aminated m-HfO2(001) surface with bridging NH2 and bridging OH coverages of 3.8 and 3.8 nm⁻², respectively, surface Hf atom (bonded to 5 O and N, and to O of the adsorbate; 1.3 Å below the adsorbate-free surface's top heavy atom) beside reacted W(CO)6 (turned into C6H2NO6W (with NH2 from the slab, on Hf)), coverage 0.95 per nm² by r²SCAN+rVV10 (remark: the surface is metastable, as it has a lower form; other products may be lower) => shortest bond length Hf-O 1.99 Å, longest bond length Hf-O 2.24 Å, bond length Hf-N 2.20 Å, bond length Hf-O (to the adsorbate) 2.57 Å
β-Si3N4 (0001) covered by 6.0 F and 6.0 NH per square nanometre, Hf atom (bonded to 4 O, and to F of the surface) of intact adsorbed Hf(OMe)4, coverage 0.67 per nm² by r²SCAN+rVV10 (remark: at best metastable, as a reacted form is lower) => shortest bond length Hf-O 1.90 Å, longest bond length Hf-O 1.97 Å, bond length Hf-F (to the surface) 2.38 Å, height above the adsorbate-free surface's top heavy atom 2.3 Å